InCo₂Ti (space group Fm3̄m, #225) was studied in PBEsol, where its energy of formation equals -0.29 eV/atom.

Within r2SCAN, Sc5Y3N8 (space group P4mm) is found to have an energy of formation of -2.04 eV/atom.

Within HISS, SnZn₂Cd₃ (space group P4/mmm, #123) is found to have a volume of 20.7 Å³/atom.

CdAgY₄ (space group P4/mmm, #123) was studied in r2SCAN, where its density of states within about 0.2 eV of the Fermi level equals 1.547 states/eV per atom, its Drude plasma energy (mean over directions) equals 2.958 eV, its Drude plasma energy (in the basal plane) equals 3.216 eV, its Drude plasma energy (along c) equals 2.360 eV, its resistivity times mean free path, ρλ (mean over directions) equals 14.82 10⁻¹⁶ Ω m² and its resistivity times mean free path, ρλ (in the basal plane) equals 12.80 10⁻¹⁶ Ω m².